First-principles data

* Sc3SeS2 (Cmcm, orthorhombic): r2SCAN+rVV10 (remark: doubtful: it includes the strain energy of another functional's geometry) ΔH_mix relative to ScS (P63/mmc) and ScSe (P63/mmc) 10.42 meV per atom